We ran scalar-relativistic r2SCAN on a two-atom system of uncharged H and C in free space (lowest state found, impact parameter b = 0, vs. Ecm) (remark: not checked against measurements) and found that its closest-approach distance at 1 eV is 0.743 Å, its closest-approach distance at 3 eV is 0.695 Å, its closest-approach distance at 10 eV is 0.592 Å, its closest-approach distance at 30 eV is 0.4551 Å, its closest-approach distance at 100 eV is 0.2845 Å and its closest-approach distance at 300 eV is 0.1494 Å.
When a two-atom system of uncharged Ti and Zr in free space (lowest state found, impact parameter b = 0, vs. Ecm) is calculated with scalar-relativistic LDA (remark: not checked against measurements), the closest-approach distance at 1 eV is 1.572 Å, the closest-approach distance at 3 eV is 1.525 Å, the closest-approach distance at 10 eV is 1.416 Å, the closest-approach distance at 30 eV is 1.252 Å, the closest-approach distance at 100 eV is 1.022 Å and the closest-approach distance at 300 eV is 0.802 Å.
We ran scalar-relativistic r2SCAN on a two-atom system of uncharged Be and Re in free space (lowest state found, impact parameter b = 0, vs. Ecm) (remark: not checked against measurements) and found that its closest-approach distance at 300 eV is 0.580 Å, its closest-approach distance at 1000 eV is 0.3879 Å and its closest-approach distance at 3000 eV is 0.2482 Å.
We ran scalar-relativistic Hartree-Fock on a two-atom system of uncharged Sb and Pb in free space (lowest state found, impact parameter b = 0, vs. Ecm) (remark: not checked against measurements) and found that its closest-approach distance at 300 eV is 1.050 Å, its closest-approach distance at 1000 eV is 0.784 Å and its closest-approach distance at 3000 eV is 0.575 Å.
We ran scalar-relativistic PBE0 on an isolated pair of neutral S and Ca atoms (lowest electronic state found, head-on collision, by centre-of-mass energy) (remark: not checked against measurements) and found that its closest-approach distance at 1000 eV is 0.4492 Å and its closest-approach distance at 3000 eV is 0.2907 Å.
When a two-atom system of uncharged Se and In in free space (lowest state found, impact parameter b = 0, vs. Ecm) is calculated with scalar-relativistic PBE0 (remark: not checked against measurements), the closest-approach distance at 1 eV is 1.860 Å, the closest-approach distance at 3 eV is 1.783 Å, the closest-approach distance at 10 eV is 1.621 Å, the closest-approach distance at 30 eV is 1.404 Å, the closest-approach distance at 100 eV is 1.134 Å and the closest-approach distance at 300 eV is 0.903 Å.
When a two-atom system of uncharged O and Cl in free space (lowest state found, impact parameter b = 0, vs. Ecm) is calculated with scalar-relativistic ωB97M-V (remark: not checked against measurements), the closest-approach distance at 1000 eV is 0.3365 Å and the closest-approach distance at 3000 eV is 0.2049 Å.
When an isolated pair of neutral As and Se atoms (lowest electronic state found, head-on collision, by centre-of-mass energy) is calculated with scalar-relativistic Hartree-Fock (remark: not checked against measurements), the closest-approach distance at 1000 eV is 0.603 Å and the closest-approach distance at 3000 eV is 0.4194 Å.
We ran scalar-relativistic ωB97M-V on an isolated pair of neutral Li and Be atoms (lowest electronic state found, head-on collision, by centre-of-mass energy) (remark: not checked against measurements) and found that its closest-approach distance at 1 eV is 1.761 Å, its closest-approach distance at 3 eV is 1.431 Å, its closest-approach distance at 10 eV is 0.968 Å, its closest-approach distance at 30 eV is 0.628 Å, its closest-approach distance at 100 eV is 0.3987 Å and its closest-approach distance at 300 eV is 0.2311 Å.
We ran scalar-relativistic PBE0 on an isolated pair of neutral Ne and Se atoms (lowest electronic state found, head-on collision, by centre-of-mass energy) (remark: not checked against measurements) and found that its closest-approach distance at 1 eV is 2.132 Å, its closest-approach distance at 3 eV is 1.746 Å, its closest-approach distance at 10 eV is 1.369 Å, its closest-approach distance at 30 eV is 1.114 Å, its closest-approach distance at 100 eV is 0.869 Å and its closest-approach distance at 300 eV is 0.660 Å.
When an isolated pair of neutral Xe and Ba atoms (lowest electronic state found, head-on collision, by centre-of-mass energy) is calculated with scalar-relativistic r2SCAN (remark: not checked against measurements), the closest-approach distance at 1000 eV is 0.755 Å and the closest-approach distance at 3000 eV is 0.539 Å.
When a two-atom system of uncharged Ne and Cl in free space (lowest state found, impact parameter b = 0, vs. Ecm) is calculated with scalar-relativistic ωB97M-V (remark: not checked against measurements), the closest-approach distance at 1 eV is 1.973 Å, the closest-approach distance at 3 eV is 1.696 Å, the closest-approach distance at 10 eV is 1.367 Å, the closest-approach distance at 30 eV is 1.052 Å, the closest-approach distance at 100 eV is 0.784 Å and the closest-approach distance at 300 eV is 0.582 Å.
When a two-atom system of uncharged Kr and W in free space (lowest state found, impact parameter b = 0, vs. Ecm) is calculated with scalar-relativistic ωB97M-V (remark: not checked against measurements; lacks spin-orbit coupling, which matters here), the closest-approach distance at 1 eV is 2.363 Å, the closest-approach distance at 3 eV is 2.060 Å, the closest-approach distance at 10 eV is 1.763 Å, the closest-approach distance at 30 eV is 1.490 Å and the closest-approach distance at 100 eV is 1.188 Å.
When a two-atom system of uncharged B and Ni in free space (lowest state found, impact parameter b = 0, vs. Ecm) is calculated with scalar-relativistic MP2 (remark: not checked against measurements), the closest-approach distance at 30 eV is 0.867 Å, the closest-approach distance at 100 eV is 0.676 Å, the closest-approach distance at 300 eV is 0.501 Å, the closest-approach distance at 1000 eV is 0.3178 Å and the closest-approach distance at 3000 eV is 0.196 Å.
We ran scalar-relativistic MP2 on a two-atom system of uncharged Fe and Se in free space (lowest state found, impact parameter b = 0, vs. Ecm) (remark: not checked against measurements) and found that its closest-approach distance at 1 eV is 1.681 Å, its closest-approach distance at 3 eV is 1.606 Å, its closest-approach distance at 300 eV is 0.786 Å and its closest-approach distance at 1000 eV is 0.557 Å.
When a two-atom system of uncharged Si and Ar in free space (lowest state found, impact parameter b = 0, vs. Ecm) is calculated with scalar-relativistic MP2 (remark: not checked against measurements), the closest-approach distance at 1 eV is 2.122 Å, the closest-approach distance at 3 eV is 1.821 Å, the closest-approach distance at 10 eV is 1.507 Å, the closest-approach distance at 30 eV is 1.239 Å, the closest-approach distance at 100 eV is 0.942 Å and the closest-approach distance at 300 eV is 0.651 Å.
When a two-atom system of uncharged Al and Br in free space (lowest state found, impact parameter b = 0, vs. Ecm) is calculated with scalar-relativistic MP2 (remark: not checked against measurements), the closest-approach distance at 1 eV is 1.663 Å, the closest-approach distance at 3 eV is 1.602 Å, the closest-approach distance at 10 eV is 1.461 Å, the closest-approach distance at 30 eV is 1.252 Å, the closest-approach distance at 100 eV is 0.954 Å and the closest-approach distance at 300 eV is 0.709 Å.
We ran scalar-relativistic ωB97M-V on a two-atom system of uncharged B and Cs in free space (lowest state found, impact parameter b = 0, vs. Ecm) (remark: not checked against measurements) and found that its closest-approach distance at 1 eV is 1.981 Å, its closest-approach distance at 3 eV is 1.779 Å, its closest-approach distance at 10 eV is 1.480 Å, its closest-approach distance at 30 eV is 1.205 Å, its closest-approach distance at 100 eV is 0.899 Å and its closest-approach distance at 300 eV is 0.639 Å.
When a two-atom system of uncharged Al and Au in free space (lowest state found, impact parameter b = 0, vs. Ecm) is calculated with scalar-relativistic ωB97M-V (remark: not checked against measurements), the closest-approach distance at 1000 eV is 0.568 Å and the closest-approach distance at 3000 eV is 0.3952 Å.
When a two-atom system of uncharged Se and La in free space (lowest state found, impact parameter b = 0, vs. Ecm) is calculated with scalar-relativistic PBE0 (remark: not checked against measurements), the closest-approach distance at 1 eV is 1.906 Å, the closest-approach distance at 3 eV is 1.850 Å, the closest-approach distance at 10 eV is 1.711 Å, the closest-approach distance at 30 eV is 1.503 Å, the closest-approach distance at 100 eV is 1.208 Å and the closest-approach distance at 300 eV is 0.932 Å.
We ran scalar-relativistic Hartree-Fock on an isolated pair of neutral Zr and In atoms (lowest electronic state found, head-on collision, by centre-of-mass energy) (remark: not checked against measurements) and found that its closest-approach distance at 1000 eV is 0.696 Å and its closest-approach distance at 3000 eV is 0.4912 Å.
When an isolated pair of neutral Mg and Ba atoms (lowest electronic state found, head-on collision, by centre-of-mass energy) is calculated with scalar-relativistic PBE0 (remark: not checked against measurements), the closest-approach distance at 1000 eV is 0.540 Å and the closest-approach distance at 3000 eV is 0.3621 Å.
When a two-atom system of uncharged Cs and Au in free space (lowest state found, impact parameter b = 0, vs. Ecm) is calculated with scalar-relativistic MP2 (remark: not checked against measurements), the closest-approach distance at 1 eV is 2.109 Å, the closest-approach distance at 3 eV is 2.002 Å, the closest-approach distance at 10 eV is 1.801 Å, the closest-approach distance at 30 eV is 1.566 Å, the closest-approach distance at 100 eV is 1.287 Å and the closest-approach distance at 300 eV is 1.040 Å.
We ran scalar-relativistic r2SCAN on a two-atom system of uncharged Li and Br in free space (lowest state found, impact parameter b = 0, vs. Ecm) (remark: not checked against measurements) and found that its closest-approach distance at 1 eV is 1.460 Å, its closest-approach distance at 3 eV is 1.387 Å, its closest-approach distance at 10 eV is 1.220 Å, its closest-approach distance at 30 eV is 0.972 Å, its closest-approach distance at 100 eV is 0.681 Å and its closest-approach distance at 300 eV is 0.4769 Å.
We ran scalar-relativistic MP2 on a homonuclear pair of neutral chlorine atoms in isolation (lowest state found, impact parameter b = 0, vs. Ecm) (remark: not checked against measurements; less sure, as one determinant describes the pair poorly) and found that its closest-approach distance at 3000 eV is 0.2782 Å.
When a two-atom system of uncharged B and Cu in free space (lowest state found, impact parameter b = 0, vs. Ecm) is calculated with scalar-relativistic r2SCAN (remark: not checked against measurements), the closest-approach distance at 1000 eV is 0.3218 Å and the closest-approach distance at 3000 eV is 0.1982 Å.
When an isolated pair of neutral P and Hg atoms (lowest electronic state found, head-on collision, by centre-of-mass energy) is calculated with scalar-relativistic LDA (remark: not checked against measurements), the closest-approach distance at 1000 eV is 0.592 Å and the closest-approach distance at 3000 eV is 0.4147 Å.
When a two-atom system of uncharged P and Au in free space (lowest state found, impact parameter b = 0, vs. Ecm) is calculated with scalar-relativistic MP2 (remark: not checked against measurements), the closest-approach distance at 1 eV is 1.726 Å, the closest-approach distance at 3 eV is 1.653 Å, the closest-approach distance at 10 eV is 1.501 Å, the closest-approach distance at 30 eV is 1.302 Å, the closest-approach distance at 100 eV is 1.055 Å and the closest-approach distance at 300 eV is 0.829 Å.
When an isolated pair of neutral Fe and Zr atoms (lowest electronic state found, head-on collision, by centre-of-mass energy) is calculated with scalar-relativistic LDA (remark: not checked against measurements), the closest-approach distance at 1 eV is 1.423 Å, the closest-approach distance at 3 eV is 1.391 Å, the closest-approach distance at 10 eV is 1.309 Å, the closest-approach distance at 30 eV is 1.177 Å, the closest-approach distance at 100 eV is 0.981 Å and the closest-approach distance at 300 eV is 0.791 Å.
When a two-atom system of uncharged Au and Pb in free space (lowest state found, impact parameter b = 0, vs. Ecm) is calculated with scalar-relativistic r2SCAN (remark: not checked against measurements; lacks spin-orbit coupling, which matters here), the closest-approach distance at 1 eV is 2.036 Å, the closest-approach distance at 3 eV is 1.956 Å, the closest-approach distance at 10 eV is 1.796 Å, the closest-approach distance at 30 eV is 1.589 Å and the closest-approach distance at 100 eV is 1.321 Å.
We ran scalar-relativistic ωB97M-V on a two-atom system of uncharged Ge and Xe in free space (lowest state found, impact parameter b = 0, vs. Ecm) (remark: not checked against measurements) and found that its closest-approach distance at 1 eV is 2.385 Å, its closest-approach distance at 3 eV is 2.126 Å, its closest-approach distance at 10 eV is 1.809 Å, its closest-approach distance at 30 eV is 1.507 Å, its closest-approach distance at 100 eV is 1.176 Å and its closest-approach distance at 300 eV is 0.911 Å.
We ran scalar-relativistic MP2 on a two-atom system of uncharged Mn and In in free space (lowest state found, impact parameter b = 0, vs. Ecm) (remark: not checked against measurements) and found that its closest-approach distance at 3000 eV is 0.432 Å.